{"formula": "monoclinic Cu(C₄H₄N₂)(SCN)", "sg": "P2₁", "xc": "r2SCAN+rVV10", "magnitude of the S quadrupole coupling constant [MHz]": 35.8, "highest-frequency S NQR line [MHz]": 17.9}
{"formula": "Sr2GaSbTe5", "sg": "Cmc21", "xc": "r2SCAN+rVV10", "magnitude of the Sb quadrupole coupling constant [MHz]": 84.0, "highest-frequency Sb NQR line [MHz]": 25.1}
{"formula": "cubic Zn₄Ni₄Ca₃", "sg": "I-43m", "xc": "DFT-r2SCAN", "magnitude of the Ni quadrupole coupling constant [MHz]": 5.81, "highest-frequency Ni NQR line [MHz]": 2.91, "EFG V_zz (Zn) [×10²¹ V/m²]": -7.64, "asymmetry parameter η of the Zn EFG tensor": 0.00, "magnitude of the Zn quadrupole coupling constant [MHz]": 22.5, "highest-frequency Zn NQR line [MHz]": 6.76}
{"formula": "tetragonal Co₄SrSi₆", "sg": "I-42m", "xc": "DFT-r2SCAN", "magnitude of the Co quadrupole coupling constant [MHz]": 40.7, "highest-frequency Co NQR line [MHz]": 7.91}
{"formula": "rhombohedral Cu₂NiSr", "sg": "R-3m", "xc": "DFT-r2SCAN", "magnitude of the Ni quadrupole coupling constant [MHz]": 3.77, "highest-frequency Ni NQR line [MHz]": 1.89, "EFG V_zz (Cu) [×10²¹ V/m²]": 5.37, "asymmetry parameter η of the Cu EFG tensor": 0.00, "magnitude of the Cu quadrupole coupling constant [MHz]": 28.6, "highest-frequency Cu NQR line [MHz]": 14.3}
{"formula": "orthorhombic CuLaBaTeSeS", "sg": "Pnma", "xc": "r2SCAN+rVV10", "magnitude of the La quadrupole coupling constant [MHz]": 30.6, "highest-frequency La NQR line [MHz]": 6.23, "EFG V_zz (Cu) [×10²¹ V/m²]": 2.69, "asymmetry parameter η of the Cu EFG tensor": 0.51, "magnitude of the Cu quadrupole coupling constant [MHz]": 14.3, "highest-frequency Cu NQR line [MHz]": 7.47}
{"formula": "orthorhombic NaClF₅", "sg": "Cmcm", "xc": "DFT-r2SCAN", "magnitude of the Cl quadrupole coupling constant [MHz]": 93.1, "highest-frequency Cl NQR line [MHz]": 46.6}
{"formula": "NaLiH2", "sg": "R-3m", "xc": "DFT-r2SCAN", "magnitude of the Li quadrupole coupling constant [MHz]": 0.074, "highest-frequency Li NQR line [MHz]": 0.037, "EFG V_zz (H) [×10²¹ V/m²]": 0.00}